First-principles data

clean W(110) surface, MoCl5 adsorbed on a full inhibitor layer of benzoic acid (bound by PhCOOH → C7H5O2* + ½ H2; 2.0 per nm²), 1.48 nm² cell, gas at 10 Pa | transition-state theory on rev-vdW-DF2//r2SCAN+rVV10 (remark: not checked against measurements; the inhibitors move aside, over an unknown barrier; with estimated vibrations) | base-10 logarithm of the equilibrium fractional coverage of the intact adsorbate at 400 °C, without reactions -4.0
clean Cu(111) surface, reaction Ru(EtCp)(NC4H4) → C11H12NRu* + H* (by C-H scission; Ru(EtCp)(NC4H4) = (ethylcyclopentadienyl)(pyrrolyl)ruthenium) at a full inhibitor layer of butanethiol (bound by BuSH → C4H9S* + ½ H2; 6.1 per nm²), 1.48 nm² cell, gas at 10 Pa | transition-state theory on rev-vdW-DF2//r2SCAN+rVV10 (remark: not checked against measurements; a surface atom is drawn up, over an unknown barrier; from a constrained structure, not a true saddle; the final products' energy is unknown; with estimated vibrations) | log10 of the net rate per site in s⁻¹ at 150 °C, ignoring competing reactions -50.5 | log10 of the net rate per site in s⁻¹ at 250 °C, ignoring competing reactions -41.0 | log10 of the net rate per site in s⁻¹ at 350 °C, ignoring competing reactions -34.4
amorphous HfO2 with 6.7×10¹⁴ OH/cm², reaction O-H* + Hf(NMe2)4 → O-Hf(NMe2)3* + HNMe2 (Hf(NMe2)4 = tetrakis(dimethylamido)hafnium) at a full inhibitor layer of phenylphosphonic acid (bound by PhPO3H2 + OH* → PC6H5O3* + H* + H2O; 3.3 per nm²), less one molecule per cell,, 1.19 nm² cell | HSE06-D3(BJ)//r2SCAN+rVV10 (remark: not checked against measurements; one patch of a glass that a learned potential made) | saddle-point energy relative to the isolated reactants -0.48 eV | Ea from the adsorbed state 0.64 eV | inhibitor-induced shift in transition-state energy (inhibited minus uninhibited surface, each at its best site) 1.57 eV | reaction energy before product desorption, relative to the separated reactants -1.40 eV | ΔE_rxn (separated reactants → separated products) -2.49 eV
clean TiN(100), reaction [C4H6O2]H* + RuO4 → [C4H6O2]ORuO2(OH)* at a full inhibitor layer of butanoic acid (bound by nPrCOOH → C4H7O2* + ½ H2; 5.6 per nm²), 1.78 nm² cell, gas at 10 Pa | transition-state theory on optB88-vdW//r2SCAN+rVV10 (remark: not checked against measurements; an unconfirmed saddle; each molecule is taken to wait as the bound ion; the adsorbed precursor is ionized, so this holds only at about one per cell; with estimated vibrations) | Arrhenius Ea of the reaction from the adsorbed state at 250 °C 1.44 eV | log10 k_fwd (k_fwd in s⁻¹, adsorbed reactant) at 250 °C -3.1 | log10 of the site-normalised forward rate (s⁻¹) at 250 °C, reverse step neglected -3.8
amorphous SiO2 with a methylated surface, used as a model of SiOCH, having 2.8 Si-CH3 and 1.4 OH per square nanometer, bis(1-dimethylamino-2-propoxo)copper adsorbed, 1.45 nm² cell | transition-state theory on HSE06-D3(BJ)//r2SCAN+rVV10 (remark: not checked against measurements; one patch of a glass that a learned potential made; the slab may have a lower form) | molecular desorption activation energy from the local Arrhenius slope at 250 °C 1.45 eV | log10[k_des,mol (s⁻¹)] at 150 °C 1.9 | log10[k_des,mol (s⁻¹)] at 250 °C 5.2 | log10[k_des,mol (s⁻¹)] at 350 °C 7.4 | log10[k_des,mol (s⁻¹)] at 450 °C 9.0
clean Ru(0001) surface, reaction [C6H5S]* + Ru(tmm)(CO)3 → [C6H5S]Ru(tmm)(CO)2* + CO (Ru(tmm)(CO)3 = tricarbonyl(trimethylenemethane)ruthenium) at a full inhibitor layer of benzenethiol (bound by PhSH → C6H5S* + ½ H2; 1.9 per nm²), 1.57 nm² cell | optB88-vdW//r2SCAN+rVV10 (remark: not checked against measurements; from a constrained structure, not a true saddle) | saddle-point energy relative to the isolated reactants 0.47 eV | Ea from the adsorbed state 1.16 eV